NbTiAlC (P3m1); LAK; near-Fermi-level density of states (DOS, window half-width ≈ 0.4 eV): 0.330 states/eV per atom
Fe₄MgCaO₈ (R3m, No. 160); PET-OMat-S (machine-learned potential) (remark: without LO-TO splitting); highest phonon wavenumber at q = 0 (without LO–TO splitting): 634 1/cm
Pt₂Fe₂₁C₆ (Fm3̄m, No. 225); PBE; volume per atom: 10 Å3/atom
MnFePd3Ni3 (P-4m2); PET-OMat-S (machine-learned potential); stiffness matrix element C44: 95.09 GPa
CdPbTe₂ (P3m1, No. 156); PBE; calculated band gap: 0.8 eV
W₃Ta₅ (Im3̄m, No. 229); PET-OMat-S (machine-learned potential); wavenumber of the lowest-lying optical phonon at the Brillouin zone centre (negative if imaginary): 113.9 1/cm
YScN₂ (P4/mmm, No. 123); r2SCAN; volume per atom: 13 Å3/atom
GeTiO₃ (P4mm, No. 99); PBE0; calculated minimum direct band gap: 4.841 eV
Mg8S7Se (P3m1); PBEsol; D_calc: 2.251 g cm⁻³; average nearest-neighbor distance: 2.452 Å; a-axis length: 4.032 Å; cell length c: 26.08 Å; average distance from the Mg site to its 4 nearest neighbors: 2.462 Å
carbon, two-dimensional crystal; LDA (remark: without LO-TO splitting); highest phonon wavenumber at q = 0 (without LO–TO splitting): 1597 1/cm
ordered Ge₀.₅Si₀.₅O₂ (C222₁, No. 20), biaxial ε∥ = -1%, (010) plane; PBEsol; a-axis length: 6.994 Å; cell length b: 7.089 Å; cell length c: 6.937 Å; D_calc: 3.180 g cm⁻³; average nearest-neighbor distance: 1.648 Å; d_min(Si–first shell): 1.628 Å
WSnSe₄ (P2/m, No. 10); vdW-DF-cx; E_form: -0.3 eV atom⁻¹
HfSnSiGeO8 (I-4m2); mBJ; reciprocal of the direction-averaged inverse hole effective mass: 2.857 m_e
Ga₅Co₉Y₂Dy₂ (R3̄m, No. 166); PBE; a-axis length: 5.201 Å; cell length c: 34.84 Å
chromium nitride (I4/mmm, No. 139); PBEsol; a-axis length: 2.884 Å; cell length c: 4.062 Å; D_calc: 6.489 g cm⁻³; average nearest-neighbor distance: 2.031 Å; d_min(N–first shell): 2.031 Å; maximum first-shell bond length around nitrogen: 2.039 Å; vs lab value: CrN (fcc, Fm-3m): density 6.12 g/cm³
BaZrO3 (I4/mcm); PBEsol; D_calc: 6.236 g cm⁻³; average nearest-neighbor distance: 2.262 Å; a-axis length: 5.927 Å; cell length c: 8.385 Å; average distance from the Ba site to its 8 nearest neighbors: 2.944 Å; vs lab value: BaZrO3 (cubic, Pm-3m): density 6.26 g/cm³ (theoretical density)
3R-MoSSe (R3m, No. 160), biaxial ε∥ = -3%, (0001) plane; MACE-MPA-0+D3(BJ) (machine-learned potential); volume per atom: 18 Å3/atom
Ge₂Sc₂Te₅ (P3m1, No. 156); optB88-vdW; near-Fermi-level density of states (DOS, window half-width ≈ 0.4 eV): 0.241 states/eV per atom
ZnCd₂MgO₄ (P3m1, No. 156); PBEsol; E_form: -1.5 eV atom⁻¹
Ga₂InSb₃ (Cm, No. 8); PBE; volume per atom: 32 Å3/atom
C2Si (P3m1), -2.4% biaxial strain in the (0001) plane; non-SCC DFTB (tight binding); E(ε) − E(0): 21.87 meV per atom; mean in-plane normal stress in the tension-positive convention: -16.58 GPa
SnSi₂O₆ (C222, No. 21), at 12 GPa; HSE06; calculated minimum direct band gap: 4.656 eV
As₂Si₃O₉ (P6₃/m, No. 176); MACE-MPA-0+D3(BJ) (machine-learned potential); G_Hill: 29.07 GPa; isotropic Young's modulus in the Voigt–Reuss–Hill (VRH) scheme: 68.90 GPa; stiffness matrix element C11: 110.9 GPa; stiffness matrix element C12: 3.81 GPa; stiffness matrix element C13: 20.96 GPa; stiffness matrix element C33: 40.44 GPa
In5AlP4As2 (Cm); PET-MAD-S 1.6 (machine-learned potential); K0: 64 GPa